Computed values

formula, case, functional, remark, quadrupole coupling C_Q of ¹⁷O [MHz]
amorphous InGaZnO4, "O atom (bonded to 2 Ga and 2 Zn; 2.86 Å from the defect) at interstitial H (charge -1; as H on metal; nearest metals Ga at 1.6 Å, Ga at 2.6 Å, In at 2.7 Å, Zn at 2.9 Å and Ga at 3.0 Å)", HSE06 on r2SCAN geometries, such values missed their lab check; a learned potential made the glass; usually not the lowest form at this charge, -4.06